Calculations on Mg4Pt3Au (R-3m) with DFT (r2SCAN) yield a reflectance (450 nm) of 68 %, a reflectance (550 nm) of 75 %, a reflectance (633 nm) of 70 % and a reflectance (650 nm) of 70 %. Calculations on PtCu2Zn (P4/mmm) with DFT (r2SCAN) yield a reflectance (450 nm) of 56 %, a reflectance (550 nm) of 63 %, a reflectance (633 nm) of 69 % and a reflectance (650 nm) of 70 %. Calculations on Ni4Rh4Cu (I4/mmm) with DFT (r2SCAN) yield a reflectance (450 nm) of 67 %, a reflectance (550 nm) of 71 %, a reflectance (633 nm) of 73 % and a reflectance (650 nm) of 73 %. With DFT (r2SCAN), we obtain for La2RhPt3Sb4 (P-4m2) a reflectance (450 nm) of 44 %, a reflectance (550 nm) of 51 %, a reflectance (633 nm) of 50 % and a reflectance (650 nm) of 51 %. Calculations on monoclinic Ni3Se4 with DFT (r2SCAN) yield a reflectance (450 nm) of 51 %, a reflectance (550 nm) of 60 %, a reflectance (633 nm) of 64 % and a reflectance (650 nm) of 64 %. With DFT (r2SCAN), we obtain for Ba2Pt4AgGa3 (P-4m2) a reflectance (450 nm) of 43 %, a reflectance (550 nm) of 50 %, a reflectance (633 nm) of 56 % and a reflectance (650 nm) of 56 %. With DFT (r2SCAN), we obtain for PdPtAu (C2/m) a reflectance (450 nm) of 62 %, a reflectance (550 nm) of 68 %, a reflectance (633 nm) of 72 % and a reflectance (650 nm) of 72 %. Calculations on SrMg2AuGa (I4mm) with DFT (r2SCAN) yield a reflectance (450 nm) of 63 %, a reflectance (550 nm) of 68 %, a reflectance (633 nm) of 70 % and a reflectance (650 nm) of 68 %. Calculations on AcRuIrGe2 (I-4m2) with DFT (r2SCAN) yield a reflectance (450 nm) of 42 %, a reflectance (550 nm) of 44 %, a reflectance (633 nm) of 44 % and a reflectance (650 nm) of 43 %. With DFT (r2SCAN), we obtain for Y6Ir5Au (Immm) a reflectance (450 nm) of 35 %, a reflectance (550 nm) of 47 %, a reflectance (633 nm) of 63 % and a reflectance (650 nm) of 64 %. Calculations on Pd5PtZn4 (P4/mmm) with DFT (r2SCAN) yield a reflectance (450 nm) of 52 %, a reflectance (550 nm) of 59 %, a reflectance (633 nm) of 62 % and a reflectance (650 nm) of 63 %. Calculations on Ra4PoI5 (Immm) with r2SCAN+rVV10 yield a reflectance (450 nm) of 11 %, a reflectance (550 nm) of 9 %, a reflectance (633 nm) of 7 % and a reflectance (650 nm) of 7 %.